First-principles data

[GGA-PBEsol] Ir2N (space group Fm-3m): computed band gap = 0.0 eV
[r²SCAN] GeO2 (germanium(IV) oxide) (space group Pccn), under biaxial strain of +4.5% in the (001) plane, other dimensions fixed: hole mass (harmonic mean over directions) = 2.939 m_e, energy relative to the unstrained cell = 38.75 meV/atom, mean in-plane stress, positive in tension = 8.751 GPa
[GGA-PBE] La2FeIn6Sn2 (space group P4/mmm): lattice constant a = 4.768 Å, lattice constant c = 12.44 Å
[GGA-PBE] TiNb (space group R-3m): density of states within about 0.2 eV of the Fermi level = 1.634 states/eV per atom, mean Fermi velocity = 3.918 10⁵ m/s
[r²SCAN] delafossite-type copper tantalum nitride, under biaxial strain of +1.6% in the (10-10) plane, other dimensions fixed: mean distance to the nearest neighbour = 1.941 Å, shortest distance from Ta to its first shell of neighbours = 2.108 Å, longest distance from Ta to its first shell of neighbours = 2.122 Å
[AM05] TaMo2 (space group Fmmm): computed band gap = 0.0 eV
[rVV10] PbSc2TiO6 (space group R32), at 3 GPa: computed band gap = 1.4 eV
[MACE-MPA-0 (machine-learned potential)] W2MoSi6 (space group Fmmm), -0.75% [001] uniaxial strain: energy relative to the unstrained cell = 1.321 meV/atom, uniaxial stress, positive in tension = -4.171 GPa
[PET-OMat-S (machine-learned potential)] ordered Hf0.5Zr0.5VO4 (space group Pm): shear modulus (Hill average) = 22.37 GPa, Young's modulus (Hill average) = 60.17 GPa, Poisson's ratio (Hill average) = 0.345, longitudinal speed of sound in a polycrystal = 5.053 km/s, transverse speed of sound in a polycrystal = 2.460 km/s, elastic Debye temperature = 310.0 K
[PW91] CoPt (space group Pm-3m) (remark: without LO-TO splitting): highest zone-center phonon = 191 cm⁻¹
[HSE] Ba3HfTi2O9 (space group P4/mmm): computed band gap = 3.1 eV
[GGA-PBEsol] 33R-carborundum (space group R3m), +0.8% [0001] uniaxial strain: mean transverse strain = -0.074 %
[r²SCAN] Ta2MoHg (space group Fm-3m): lowest optical phonon at the zone centre (negative if imaginary) = 118.9 cm⁻¹
[LDA] ordered Cd0.5Zn0.5O (space group P3m1), -2.25% (0001) biaxial strain: energy relative to the unstrained cell = 6.744 meV/atom, mean in-plane stress, positive in tension = -3.648 GPa
[GGA-PBEsol] Ni3Cd3Se4 (space group Pm), fixed Ni3Cd3Te4 cell: density of states within about 0.2 eV of the Fermi level = 0.591 states/eV per atom
[GGA-PBE] orthorhombic gadolinium scandium oxide, under biaxial strain of -1.5% in the (001) plane, other dimensions fixed: mean distance to the nearest neighbour = 2.125 Å, shortest distance from Sc to its first shell of neighbours = 2.086 Å, longest distance from Sc to its first shell of neighbours = 2.110 Å